Calculated properties

rock-salt SnSb (Fm-3m) | r²SCAN+rVV10 | volumetric mass density 6.99 g/cm³ | E_compound − E_competing phases 8 meV atom⁻¹ | E_coh per atom 3.10 eV/atom | electronic density of states at the Fermi level N(E_F) 0.38 per eV per atom [experiment: density 6.94 g/cm³ (B1)]
monoclinic Co1 Li1 Na1 S2 (P2_1/c, monoclinic) | r2SCAN | volumetric mass density 2.84 g/cm³ | E_compound − E_competing phases -27 meV atom⁻¹ | E_coh per atom 3.74 eV/atom